Calculated properties

With WC, we obtain for MoNbV4 in F-43m a calculated band gap of 0.0 eV.

With r2SCAN+D3(BJ), we obtain for AuSeCl in P-1 a calculated band gap of 0.7 eV.

With GW (G0W0@r2SCAN), we obtain for MgCd2Zn3Te6 in P3m1 a calculated band gap of 2.0 eV.

Calculations on LuSH in P-6m2 (keeping the YSH lattice) with hybrid DFT (HSE06) yield a calculated band gap of 2.3 eV.

With BEEF-vdW, we obtain for FrPtH in Cmcm a calculated band gap of 0.6 eV.

Calculations on Ag2Au2SnPbO4 in C2 (-1% biaxial strain in the (001) plane) with DD-r2SCANH yield a calculated band gap of 1.6 eV.

Calculations on Hf4InGa in C2/m (keeping the Ti4InGa lattice) with hybrid DFT (HSE06) yield a calculated band gap of 0.0 eV.

Calculations on TiWSi in P4/nmm with optB88-vdW yield a calculated band gap of 0.0 eV.

With r2SCAN+D3(BJ), we obtain for MgCd2Te3 in Cmc21 a calculated band gap of 1.9 eV.

Calculations on RbGaSbH in P3m1 with HSEsol yield a calculated band gap of 1.3 eV.

Calculations on Pt3SeS3Te2 in P3m1 ((0001)-plane biaxial strain: -1.2%) with HSE06+D3(BJ) yield a calculated band gap of 0.0 eV.

Calculations on AlGa3O4F4 in P-6m2 with HISS+SOC yield a calculated band gap of 6.0 eV.